MnSc2MgO6 in No. 148, (11-20) facet, 7.9 Å film by r²SCAN -> ionization potential (IP) 6.0 eV
PdBiSe in P213 by r2SCAN+SOC (remark: doubtful: it includes the strain energy of another functional's geometry) -> formation energy from the elements -0.4 eV per atom
NbTi2CN2 in No. 107, (100) facet, 9.1 Å film by PET-OMat-S (machine-learned potential) -> γ_surf 2.6 J m-2
Co2B in I4/mcm, (100) surface, 7.4 Å film by HISS -> net magnetization 1.0 Bohr magnetons per atom
Nb2TaSi2 in No. 127 by r2SCAN+SOC -> atomic volume 16 Å³/atom
AlScBa3O6 in No. 63 by r²SCAN -> atomic volume 16 Å³/atom
ZnHgTe2 in No. 156, Sb substitutional on Te (Sb(Te)) (next to 4 Hg), 1 in 16 by GGA-PBEsol -> substitutional energy 0.7 eV
Hf2ScCaN4 in No. 74 by MS0 (remark: doubtful: it includes the strain energy of another functional's geometry) -> formation energy from the elements -1.8 eV per atom
Sc2Zn2Al in P4/mbm, (100) surface, 6.7 Å film by AM05 (remark: doubtful) -> DOS near E_F (about ±0.2 eV) 0.983 states/eV per atom
SrIrRh2In4 in C2/m by GGA-PBEsol -> atomic volume 21 Å³/atom
Pt3Ta5 in No. 65 by LAK (remark: doubtful: it includes the strain energy of another functional's geometry) -> formation energy from the elements -0.5 eV per atom
InSnTe in R-3m, sheet, 1 layer by HSE06+D3(BJ) -> conduction band minimum below the vacuum level 4.2 eV
W5V3 in No. 123, neutral antisite vanadium on the W sublattice (next to 5 V and 9 W), 32-atom cell by HSE -> DOS near E_F (about ±0.4 eV) 0.573 states/eV per atom
Bi2Ti2O7 in C2/m, (110) surface, 11.2 Å film by LDA -> ionization potential (IP) 6.5 eV
B2 TiRu in Pm-3m, Sr substituting for Ti, 1 in 16 by BEEF-vdW -> DOS near E_F (about ±0.4 eV) 0.348 states/eV per atom
Cd2BeMg3Se6 in No. 1 by HSE -> atomic volume 25 Å³/atom